At the HSE06 on r²SCAN geometries level, heavily zinc-doped GaP (F-43m, 1.5×10²¹ dopant atoms/cm³ on 6.25% of the gallium sites) (periodic dopants in charge state q = 0, undoped lattice parameters from r2SCAN, w/o SOC) (remark: this method missed its lab check) shows a calculated Δ(E_C − E_V) on doping for the host-like band edges of -0.046 eV.

At the HSE06 on r²SCAN geometries level, GaAlAs2 (P-4m2) with Be on 12.5% of the Al sites (1.4×10²¹ cm⁻³) (ordered alloy, periodic array of neutral dopants, at the undoped r2SCAN lattice, no spin-orbit coupling) (remark: this method missed its lab check) shows a calculated Δ(E_C − E_V) on doping for the host-like band edges of -0.096 eV.

At the LAK on r²SCAN+rVV10 geometries level, 2H-MoTe2 (P63/mmc) with Br on 2.08% of the Te sites (5.4×10²⁰ cm⁻³) (bulk layered crystal, periodic array of neutral dopants, at the undoped r2SCAN+rVV10 lattice, site symmetry m, no spin-orbit coupling) (remark: not checked against measurements; another form is close in energy, and other methods may prefer it; other states lie between the host-like edges) shows a calculated Δ(E_C − E_V) on doping for the host-like band edges of 0.010 eV.

At the HSE06 on r²SCAN geometries level, heavily doped AlAs (F-43m) with 3.12% substitution of Al by Si ([Si] = 6.8×10²⁰ cm⁻³) (periodic dopants in charge state q = 0, undoped lattice parameters from r2SCAN, w/o SOC) (remark: this method missed its lab check) shows a calculated Δ(E_C − E_V) on doping for the host-like band edges of -0.033 eV.

According to TASK on r²SCAN geometries, heavily doped BP (F-43m) with 1.56% substitution of P by S ([S] = 6.7×10²⁰ cm⁻³) (periodic dopants in charge state q = 0, undoped lattice parameters from r2SCAN, w/o SOC) (remark: the same calculation in HSE06 missed its lab check) has a calculated Δ(E_C − E_V) on doping for the host-like band edges of -0.019 eV.

At the DFT-r2SCAN level, cubic SrTiO3 (Pm-3m) with F on 2.08% of the O sites (1.0×10²¹ cm⁻³) (periodic array of neutral dopants, at the undoped r2SCAN lattice, no spin-orbit coupling) (remark: the same calculation in HSE06 missed its lab check; forms that distort the whole host were lower) shows a calculated Δ(E_C − E_V) on doping for the host-like band edges of 0.137 eV.

According to DFT-r2SCAN, heavily doped SiGe (F-43m) with 3.12% substitution of Ge by Zn ([Zn] = 7.3×10²⁰ cm⁻³) (ordered alloy, periodically repeated neutral dopants, lattice constants fixed at the undoped r2SCAN values, no SOC) (remark: the same calculation in HSE06 missed its lab check) has a calculated Δ(E_C − E_V) on doping for the host-like band edges of -0.164 eV.

At the TASK on r²SCAN geometries level, heavily doped AlAs (F-43m) with 1.56% substitution of Al by C ([C] = 3.4×10²⁰ cm⁻³) (periodic dopants in charge state q = 0, undoped lattice parameters from r2SCAN, w/o SOC) (remark: not checked against measurements; other states lie between the host-like edges) shows a calculated Δ(E_C − E_V) on doping for the host-like band edges of -0.034 eV.

According to LAK on r²SCAN geometries, 4H-SiC (space group P6₃mc) in which Pb replaces 2.78% of the C atoms (1.3×10²¹ cm⁻³) (neutral dopants periodically arranged on hexagonal sites (4 Si neighbors, symmetry 3m), undoped lattice constants from r2SCAN, SOC omitted) (remark: the same calculation in HSE06 missed its lab check; another form is close in energy, and other methods may prefer it; other states lie between the host-like edges) has a calculated Δ(E_C − E_V) on doping for the host-like band edges of 0.096 eV.